| Crystal | Space group | System | Theory | Remark | Result |
|---|---|---|---|---|---|
| BiFe0.125Al0.875O3 | R3c | random substitutional alloy | r2SCAN+U | - | mean nearest neighbour distances (Fe–O) 2.01 Å; mean nearest neighbour distances (Al–O) 1.93 Å |
| ZnGe0.625Si0.375P2 | I-42d | random substitutional alloy | DFT-r2SCAN | - | mean nearest neighbour distances (Ge–P) 2.33 Å; mean nearest neighbour distances (Si–P) 2.26 Å |
| SiS1.778Se0.222 | Ibam | random substitutional alloy | r2SCAN+rVV10 | - | mean nearest neighbour distances (Si–S) 2.13 Å; mean nearest neighbour distances (Si–Se) 2.27 Å |
| Sr2V0.467Ir0.533O4 | I4/mmm | random substitutional alloy | r2SCAN+U | One of its two starts of the spins gave no result, and may have been far lower, so its energies are only upper limits | mean nearest neighbour distances (V–O) 1.92 Å; mean nearest neighbour distances (Ir–O) 2.00 Å |
| Sr2Cu0.75Pd0.25O3 | Immm | random substitutional alloy | DFT-r2SCAN | - | mean nearest neighbour distances (Cu–O) 1.95 Å; mean nearest neighbour distances (Pd–O) 2.03 Å |
| Ti2GaC0.25N0.75 | P6_3/mmc | random substitutional alloy | DFT-r2SCAN | - | mean nearest neighbour distances (Ti–C) 2.10 Å; mean nearest neighbour distances (Ti–N) 2.08 Å |
| Zr2NiP1.5As0.5 | P6_3/mmc | random substitutional alloy | DFT-r2SCAN | - | mean nearest neighbour distances (Zr–P) 2.61 Å; mean nearest neighbour distances (Zr–As) 2.68 Å; mean nearest neighbour distances (Ni–P) 2.17 Å; mean nearest neighbour distances (Ni–As) 2.26 Å |
| Mg0.233Y0.767S | Fm-3m | random substitutional alloy | DFT-r2SCAN | - | mean nearest neighbour distances (Mg–S) 2.65 Å; mean nearest neighbour distances (Y–S) 2.76 Å |
| Cu2ZnGeS1.5Se2.5 | I-42m | random alloy | DFT-r2SCAN | - | mean nearest neighbour distances (Cu–S) 2.27 Å; mean nearest neighbour distances (Cu–Se) 2.40 Å; mean nearest neighbour distances (Zn–S) 2.37 Å; mean nearest neighbour distances (Zn–Se) 2.46 Å; mean nearest neighbour distances (Ge–S) 2.29 Å; mean nearest neighbour distances (Ge–Se) 2.40 Å |
| Si1.875Fe1.125N4 | P6_3/m | random substitutional alloy | DFT-r2SCAN | - | mean nearest neighbour distances (Si–N) 1.74 Å; mean nearest neighbour distances (Fe–N) 1.85 Å |
| Ca0.25Y0.75Mn2Ge2 | I4/mmm | random substitutional alloy | DFT-r2SCAN | - | mean nearest neighbour distances (Ca–Mn) 3.42 Å; mean nearest neighbour distances (Ca–Ge) 3.17 Å; mean nearest neighbour distances (Y–Mn) 3.41 Å; mean nearest neighbour distances (Y–Ge) 3.16 Å |
| Sr2V0.733Rh0.267O4 | I4/mmm | random alloy | r2SCAN+U | - | mean nearest neighbour distances (V–O) 1.92 Å; mean nearest neighbour distances (Rh–O) 2.02 Å |
| Ba0.25Sr0.75MoO4 | I4_1/a | random substitutional alloy | DFT-r2SCAN | - | mean nearest neighbour distances (Ba–O) 2.72 Å; mean nearest neighbour distances (Sr–O) 2.62 Å |
| Sr4Hf1.857Ti1.143O10 | I4/mmm | random substitutional alloy | DFT-r2SCAN | - | mean nearest neighbour distances (Hf–O) 2.07 Å; mean nearest neighbour distances (Ti–O) 1.98 Å |
| LuScSi2O7 | C2/m | random substitutional alloy | DFT-r2SCAN | - | mean nearest neighbour distances (Lu–O) 2.21 Å; mean nearest neighbour distances (Sc–O) 2.14 Å |
| Ga0.9In0.1TaO4 | P2/c | random substitutional alloy | DFT-r2SCAN | - | mean nearest neighbour distances (Ga–O) 1.99 Å; mean nearest neighbour distances (In–O) 2.13 Å |
| Ni3Si0.75Sn0.25 | Pm-3m | random alloy | DFT-r2SCAN | - | mean nearest neighbour distances (Ni–Si) 2.47 Å; mean nearest neighbour distances (Ni–Sn) 2.56 Å |
| Ti0.75Hf0.25CuSn | P6_3mc | random substitutional alloy | DFT-r2SCAN | - | mean nearest neighbour distances (Ti–Ti) 3.10 Å; mean nearest neighbour distances (Ti–Hf) 3.13 Å; mean nearest neighbour distances (Ti–Cu) 2.99 Å; mean nearest neighbour distances (Ti–Sn) 2.96 Å; mean nearest neighbour distances (Hf–Hf) 3.17 Å; mean nearest neighbour distances (Hf–Cu) 2.99 Å |
| SnSe1.889Te0.111 | P-3m1 | random substitutional alloy | r2SCAN+rVV10 | - | mean nearest neighbour distances (Sn–Se) 2.72 Å; mean nearest neighbour distances (Sn–Te) 2.89 Å |
| Y5Ge0.75Ga2.25 | P63/mcm | random alloy | DFT-r2SCAN | - | mean nearest neighbour distances (Y–Ge) 3.06 Å; mean nearest neighbour distances (Y–Ga) 3.07 Å |
| AlN0.967As0.033 | P63mc | random alloy | DFT-r2SCAN | - | mean nearest neighbour distances (Al–N) 1.90 Å; mean nearest neighbour distances (Al–As) 2.25 Å |
| ZnTe0.111Se0.889 | F-43m | random substitutional alloy | r2SCAN+rVV10 | - | mean nearest neighbour distances (Zn–Te) 2.59 Å; mean nearest neighbour distances (Zn–Se) 2.45 Å |
| CoRhMnSn | Fm-3m | random substitutional alloy | DFT-r2SCAN | - | mean nearest neighbour distances (Co–Mn) 2.62 Å; mean nearest neighbour distances (Co–Sn) 2.63 Å; mean nearest neighbour distances (Rh–Mn) 2.68 Å; mean nearest neighbour distances (Rh–Sn) 2.67 Å |
| In0.5La0.5Te | Fm-3m | random substitutional alloy | r2SCAN+rVV10 | - | mean nearest neighbour distances (In–Te) 3.37 Å; mean nearest neighbour distances (La–Te) 3.24 Å |